First-principles data

r²SCAN gives monoclinic C2V5 (C2/c) a net magnetic moment μ of 0.00 μB per atom.
HSE predicts that monoclinic LuO6OsSr2 (P21/c) has a ΔEf of -2.57 eV/atom.
r²SCAN gives orthorhombic PS4Zr5 (Immm) a ΔEf of -1.59 eV/atom.
r²SCAN predicts that RbOH (P21/m) has a calculated density of 3.38 g/cm^3, an energy relative to competing phases of 16 meV atom⁻¹ and a cohesive energy (E_coh) of 3.37 eV/atom. When it is measured, the density is 3.2 g/cm³ (298 K).
r²SCAN predicts that tetragonal BeFePt2 (P4/mmm) has a net magnetic moment μ of 0.90 μB per atom.
r2SCAN+rVV10 gives In3GaSb4 (P-43m) a calculated density of 5.97 g/cm^3, an energy relative to competing phases of 215 meV atom⁻¹, a cohesive energy (E_coh) of 2.76 eV/atom and a D(EF) of 0.33 per eV per atom.
r²SCAN predicts that the orthorhombic O5Sc2Ti (110) surface (Cmc21) has an ionization energy of 6.41 eV.
r²SCAN predicts that hexagonal MoN2Zr (P63/mmc) has an atomic volume of 10.9 A^3/atom.
r²SCAN gives tetragonal GdTe2 (P4/nmm) a calculated density of 7.67 g/cm^3, an energy relative to competing phases of 29 meV atom⁻¹, a cohesive energy (E_coh) of 4.22 eV/atom and a D(EF) of 0.20 per eV per atom.
G₀W₀@r2SCAN gives spinel Al2CdO4 a computed difference between the direct and fundamental G0W0 band gaps without excitonic effects of 0.00 eV.
r²SCAN predicts that cubic O3TlU (Pm-3m) has a ΔEf of -2.77 eV/atom.
r2SCAN+rVV10 gives tetragonal Pt5SiSn (P4/mmm) a net magnetic moment μ of 0.00 μB per atom.